Computed values

Task: estimate the LC-ωPBE-D3(BJ)/SMD//B3LYP-D4 with no outer waters result for the aqueous equilibrium [Ge(OH)4] + H3PO4 ⇌ [Ge(H2PO4)(OH)3(H2O)] (ligand, in any protonation state: phosphate) (remark: not checked against measurements, and ωB97M-V/SMD's mean absolute error on binding constants is 8.1 log units).
Answer: log K at 25 °C -2.0

Q: What does r2SCAN with spin–orbit coupling + Boltzmann transport with a constant mean free path give for Y4Co3Ga16 in P4/mmm (r2SCAN structure) (remark: the same calculation in r2SCAN missed its lab check; so anisotropic that a polycrystal's value can lie far from the mean)?
A: The effective carrier density derived from the magnitude of the averaged Hall coefficient at 295 K is 0.550 ×10²² cm⁻³ and the μ_Hall/ℓ (T = 295 K, MFP ℓ in nm) is 2.83 cm²/(V s).

Q: What does ωB97X-D3(BJ) give for gaseous SO(OH)2⁺ (doublet, cation of: sulfurous acid)?
A: The r_min(S–O bond) is 1.423 Å, the longest S–O bond length is 1.544 Å and the O–H bond length is 0.980 Å.

Q: What does ωB97X-D3(BJ) give for gaseous LuCl2⁺ (singlet, cation of: lutetium dichloride)?
A: The Lu–Cl distance (center to ligand) is 2.300 Å and the angle Cl-Lu-Cl is 115 deg.

Q: What does r2SCAN + T-matrix and Boltzmann transport give for Se on Ge's site in diamond-cubic Ge in Fd-3m (neutral, 1e20 defects/cm³) (remark: this method missed its lab check; rough, as its electronic state depends on the k-points; sensitive to a small gap between the defect's levels)?
A: The κ_lat at 300 K with the defects modeled as pure mass disorder is 60.2 W/m·K and the lattice thermal conductivity at 300 K with defect scattering from force-constant changes only is 35.9 W/m·K.

Q: What does harmonic transition-state theory on rev-vdW-DF2 give for SiHCH3* → CH3* + SiH* on Si-terminated PtSi(011) (b < a < c) (remark: this method missed its lab check on barriers; a stray imaginary mode, so a lower structure may lie near)?
A: The 200 °C forward rate constant, log10(k/s⁻¹) is 2.3, the 300 °C forward rate constant, log10(k/s⁻¹) is 4.1, the 400 °C forward rate constant, log10(k/s⁻¹) is 5.4 and the log10 kb (s⁻¹ per site, unit coverages) at 300 °C is 0.0.

Q: What does CCSD(T)//ωB97X-D3(BJ) give for the gas-phase ion-pair formation e⁻ + PCl2(OiPr) → PCl(OiPr)⁺ + Cl⁻ + e⁻ (remark: not checked against measurements)?
A: The thermochemical threshold at 0 K is 7.22 eV.

Task: estimate the HSE06 result for a vacancy of N in Si2N2O in Cmc21 (charge -2, spin 1/2, about C1 symmetry, nucleus: O with 2 Si at 1.61 to 1.68 Å, 3.44 Å from the atom with the most spin).
Answer: ¹⁷O Fermi contact term -9.45 MHz, b(¹⁷O) in A∥ = a + 2b -2.77 MHz, ¹⁷O quadrupole coupling constant -4.50 MHz, nuclear quadrupole coupling asymmetry η 0.39, atomic spin population (Voronoi partitioning) 0.018 electrons and l = 0 projected spin population in the atom's PAW sphere 0.001 electrons

Q: What does HSE06 give for substitutional Zn on an Al site near the amorphous Al2O3/amorphous InGaZn4O7 interface (0.4 Å into the amorphous InGaZn4O7 from interface 1, at a site bonded to 5 O) (remark: one site in one model; the glass itself may hold the carrier; this method missed its lab check)?
A: The vertical CTL (0 → -1) referenced to the VBM of a-InGaZn4O7 is 2.31 eV, the structural relaxation energy after vertical charging, q = 0 to q = -1 is 1.61 eV and the configuration-coordinate difference ΔQ between the 0 and -1 charge states is 4.0 amu^½ Å.

Q: What does rev-vdW-DF2 give for HCN* on Si-terminated t-MoSi2(112) (remark: the surface itself rearranges)?
A: The change in zero-point energy upon adsorption is 0.09 eV, the sum of net atomic Bader charges over the adsorbate is -2.10 e, the adsorbate-induced work function change, one adsorbate per 1.24 nm² is -0.13 eV and the highest-frequency harmonic mode of the adsorbate is 3022 cm⁻¹.

Q: What does r2SCAN give for As substitution for Si at the (113) TB of C54 TiSi2 (one solute atom per 0.72 nm², with a the shortest axis and c the longest) (remark: not checked against measurements)?
A: The E_seg,min (from a substitutional site in bulk TiSi2, negative if bound) is -0.20 eV.

Q: What does r2SCAN+rVV10 give for the reaction [CH3O3S]* + Ru(tmm)(CO)3 → [CH3O3S]Ru(tmm)(CO)2* + CO (Ru(tmm)(CO)3 = tricarbonyl(trimethylenemethane)ruthenium) at a full inhibitor layer of methanesulfonic acid (bound by MeSO3H + NH2* → CH3SO3* + NH3; 3.4 per nm²) on amorphous Si3N4 with 4.3 NH2 and 4.3 NH per nm² (1.16 nm² cell) (remark: not checked against measurements; its edge-sharing tetrahedra may be unusually reactive; one patch of a glass that a learned potential made; the slab has a lower form)?
A: The adsorbed-product state energy with respect to the isolated reactants is 0.97 eV and the reaction energy to the fully separated products, referenced to the separated reactants is 1.14 eV.

Q: What does HSE06 ΔSCF on r2SCAN+rVV10 geometries give for hydroxylated α-Al2O3(0001), with 15.3 bridging OH per nm²?
A: The O 1s core-level binding energy of an interior atom about 4 Å below the surface (relative to vacuum, calibrated against one experimental peak) is 534.16 eV.

Task: estimate the r2SCAN+rVV10 result for the reaction Si-OH + H2O → Si-OH + H2O of one molecule with one Si-OH bond in amorphous Si36O75H6 cell representing SiO2 with one OH per six silicon atoms (at one 1.61 Å bond picked for a low transition state, with the attacked Si bonded to 4 O, and the leaving O to 1 H and 1 Si at an angle of 120° to the bond, with the molecule beside it, before it reacts) (remark: the glass is a bond-switching model).
Answer: distance between the attacked Si and the leaving O 1.60 Å, distance of the molecule's oxygen atom from the attacked silicon atom 3.55 Å, distance between the attacking molecule's oxygen and the transferring hydrogen 0.98 Å and leaving O–transferred H separation 2.97 Å

Q: What does rev-vdW-DF2//r2SCAN+rVV10 give for the reaction Ru(dmbd)(CO)3 → Ru(dmbd)(CO)2* + CO* (dissociative adsorption; dmbd = 2,3-dimethylbutadiene) on Pt(111), with a quarter layer of O in fcc hollows (2×2) (1.07 nm² cell) (remark: not checked against measurements; its electronic state is in doubt)?
A: The reaction energy at the most stable site found, from separated reactants to product is -2.57 eV.

Task: estimate the PBEsol result for gallium-doped Hf0.5Zr0.5O2 in the polar Pca2_1 phase, Ga on 6.25% of cation sites with compensating V_O on 1.56% of O sites ((111) film at +1% biaxial strain, one quasi-random Hf15Zr15Ga2O63 cell, uniform polarization reversal through the tetragonal structure) (remark: not checked against measurements; the tetragonal structure is distorted).
Answer: barrier height for polarization switching 41.1 meV per formula unit, E_reversed − E_initial (dopants fixed in place) 32.9 meV per formula unit and spontaneous polarization Ps (half the switched charge along c) 43.7 μC/cm2